First-principles data

## Zn$_3$Sc$_2$Os [#123], on the lattice of Mg3Sc2Os
r2SCAN+SOC results
D(E) averaged from about 0.2 eV below to about 0.2 eV above E$_F$: 0.394 states/eV per atom

## Hf$_2$ZrVN$_2$ [#6], on the lattice of Hf2TiVN2
r²SCAN results
D(E) averaged from about 0.2 eV below to about 0.2 eV above E$_F$: 0.387 states/eV per atom
isotropically averaged Drude plasma energy: 3.186 eV
ρ$_{0λ}$ averaged over transport directions: 18.71 10⁻¹⁶ Ω m²

## In3SbSe2 [I4/mmm], +2.4% uniaxial strain along [110], other dimensions held
HSE results
D(E) averaged from about 0.2 eV below to about 0.2 eV above E$_F$: 0.271 states/eV per atom
strain energy: 3.817 meV atom⁻¹
tension-positive uniaxial stress: 2.096 GPa

## TaAl [Immm]
r²SCAN results
D(E) averaged from about 0.2 eV below to about 0.2 eV above E$_F$: 0.585 states/eV per atom
mean Fermi velocity ⟨v$_F$⟩: 5.234 10⁵ m/s
isotropically averaged Drude plasma energy: 5.205 eV
ρ$_{0λ}$ averaged over transport directions: 10.85 10⁻¹⁶ Ω m²

## Ta$_2$NbMo$_3$C$_3$ [#156]
LDA results
D(E) averaged from about 0.2 eV below to about 0.2 eV above E$_F$: 0.349 states/eV per atom

## GeSiC [#156], at 12 GPa
GGA-PBEsol results
D(E) averaged from about 0.2 eV below to about 0.2 eV above E$_F$: 0.256 states/eV per atom

## TaS$_2$ (tantalum disulfide) [#166]
LDA results
D(E) averaged from about 0.2 eV below to about 0.2 eV above E$_F$: 0.478 states/eV per atom
mean Fermi velocity ⟨v$_F$⟩: 5.418 10⁵ m/s

## Hf$_3$Te$_2$ [#139]
HSE06+D3(BJ) results
D(E) averaged from about 0.2 eV below to about 0.2 eV above E$_F$: 0.300 states/eV per atom

## beta-molybdenum digermanide [#139], +1.5% shear strain between [001] and [100]
HSE results
D(E) averaged from about 0.2 eV below to about 0.2 eV above E$_F$: 0.072 states/eV per atom
strain energy: 1.864 meV atom⁻¹
σ$_{shear}$: 2.683 GPa

## Ca$_2$YS$_3$ [#164], +1.5% uniaxial strain along [0001]
GGA-PBEsol results
D(E) averaged from about 0.2 eV below to about 0.2 eV above E$_F$: 0.213 states/eV per atom
strain energy: 1.417 meV atom⁻¹
tension-positive uniaxial stress: 1.436 GPa

## WRu$_2$Ni [#123]
HSE results
D(E) averaged from about 0.2 eV below to about 0.2 eV above E$_F$: 0.336 states/eV per atom
mean Fermi velocity ⟨v$_F$⟩: 7.152 10⁵ m/s
G$_{VRH}$: 175.7 GPa
modulus of elasticity (Hill average): 446.9 GPa
single-crystal elastic constant C11: 516.8 GPa
single-crystal elastic constant C12: 179.1 GPa

## Sc$_3$As$_2$S [#71]
LDA results
D(E) averaged from about 0.2 eV below to about 0.2 eV above E$_F$: 0.293 states/eV per atom

## TiRuRhGe [F-43m]
vdW-DF2 results
D(E) averaged from about 0.2 eV below to about 0.2 eV above E$_F$: 1.410 states/eV per atom
mean Fermi velocity ⟨v$_F$⟩: 1.538 10⁵ m/s

## SrAg$_2$Si$_2$ [#139]
r2SCAN+rVV10 results
D(E) averaged from about 0.2 eV below to about 0.2 eV above E$_F$: 0.285 states/eV per atom

## Cu$_3$Al$_5$ [#25]
HSE results
D(E) averaged from about 0.2 eV below to about 0.2 eV above E$_F$: 0.267 states/eV per atom

## Mg$_2$Zr$_2$Ga [#139]
r2SCAN+rVV10+SOC results
D(E) averaged from about 0.2 eV below to about 0.2 eV above E$_F$: 0.600 states/eV per atom